First-principles data

Compound; Space group; Case; Theory; Remark; Result
MnCo2Sn3; Cmmm; (100)-plane biaxial strain: +2%; DFT-r2SCAN; -; "average DOS within approximately ±0.2 eV of the Fermi level 0.569 states/eV per atom; degree of spin polarisation around EF -9.50 %; maximum local spin moment 3.597 μ_B"
Zn2SnGeP4; I-4; same cell size and shape as Cd2SnGeP4; optB88-vdW; -; calculated smallest valence-to-conduction band gap at the same k-point 0.311 eV
LiYS2; I-42d; -; DFT-PBEsol; -; "G_VRH 5.06 GPa; VRH-averaged elastic modulus E 14.46 GPa; elastic modulus C11 32.79 GPa; elastic modulus C12 32.04 GPa; elastic modulus C13 32.15 GPa"
AgAlS2; P42/m; -; DFT-HSE06; without LO-TO splitting; highest optical phonon frequency at Γ 521 cm⁻¹
MnGe2I6; C2/m; -; SCAN+rVV10; doubtful; effective mass of electrons 1.36 m₀
Zr2TiN3; Immm; -; DFT-r2SCAN; -; "ρ_calc 6.681 g cm⁻³; mean NN distance 2.214 Å; lattice constant a 3.171 Å; b lattice parameter 4.493 Å; length of lattice vector c 9.502 Å; mean Ti-site bond distance (CN = 6) 2.215 Å"
Ta2NbV3Mn6; Cmmm; (010)-plane biaxial strain: +1%; PET-OMat-S (machine-learned potential); -; cell volume per atom 13.3 Å^3/atom
L12 Fe3Ga; Pm-3m; strained +4.5% in shear between [001] and [110]; DFT-r2SCAN; -; frequency of the lowest Γ-point optical mode (negative values denote imaginary frequencies) 196.0 cm⁻¹
Pb2STe; Pmn21; -; DFT-HSE06; -; calculated bandgap 0.82 eV
PdPtAgGa; I4/mmm; -; DFT-r2SCAN; -; "lattice constant a 4.125 Å; length of lattice vector c 14.38 Å; ρ_calc 13.00 g cm⁻³; mean NN distance 2.656 Å"
BaMgAl2Si; Imm2; -; PET-MAD-S 1.6 (machine-learned potential); -; bulk modulus K 53 GPa
K4Ca2Cd2Bi3Sb; Fmm2; -; DFT-HSE06; -; formation energy per atom -0.67 eV per atom